Al in place of one Cu atom 1.0 Å below the Al-terminated θ-CuAl2(001) surface was studied in BEEF-vdW on rescaled rev-vdW-DF2 geometries (remark: the same calculation in rev-vdW-DF2 missed its lab check on pure metals; run without spin, though it may be magnetic), where its substitution energy (Al taken from solid Al, Cu returned to solid Cu) equals 0.65 eV and its segregation energy (from the like site 3.5 Å deep, negative if this site is favored) equals -0.16 eV.

Within r²SCAN, an O atom (bonded to 2 Ga and 1 Zn; 3.26 Å from the defect) at interstitial H (charge +1; as a hydroxyl; nearest metals Zn at 2.5 Å, In at 2.6 Å, Ga at 2.6 Å, Zn at 2.6 Å and Zn at 2.8 Å) in InGaZnO4 in a low-density amorphous state at 4.75 g/cm³ (remark: not checked against measurements; a learned potential made the glass; includes a lasting rearrangement of the glass; without the cell's charged background, about 0.2 eV higher per unit of positive charge; with the core hole its sign may differ) is found to have an initial-state O 1s binding-energy shift (relative to its element's mean in the defect-free film) of 0.09 eV and an initial-state O 1s binding-energy shift (relative to the same atom without the defect) of -0.12 eV.

A Ga atom (bonded to 5 O; 2.60 Å from the defect) at interstitial H (charge +1; as a hydroxyl; nearest metals Ga at 2.4 Å, Ga at 2.6 Å, Ga at 2.6 Å, Ga at 3.1 Å and Ga at 3.4 Å) in a-Ga2O3 was studied in r²SCAN (remark: not checked against measurements; a learned potential made the glass; includes a lasting rearrangement of the glass; without the cell's charged background, about 0.2 eV higher per unit of positive charge; with the core hole its sign may differ), where its initial-state Ga 1s binding-energy shift (relative to its element's mean in the defect-free film) equals 0.38 eV and its initial-state Ga 1s binding-energy shift (relative to the same atom without the defect) equals 0.30 eV.

lone silver adatom on suspended monolayer 1H-MoSe2 with a molybdenum monovacancy (where it lands, in a periodic sheet of 80 atoms) was studied in r2SCAN+rVV10, where its highest filled level relative to the vacuum (on the atom's side) equals -5.13 eV and its lowest empty level relative to the vacuum (on the atom's side) equals -4.86 eV.